DFT results

When germanium-site palladium in chalcopyrite MgGeP2 (sublattice concentration 1/10) is calculated with HSE06 hybrid DFT, the computed maximum gap around the Fermi energy is 0.722 eV and the computed HOMO-LUMO energy gap ΔE_HL is 0.000 eV. Experimentally, undoped MgGeP2 (sphalerite, F-43m) has a band gap of 2.0 eV.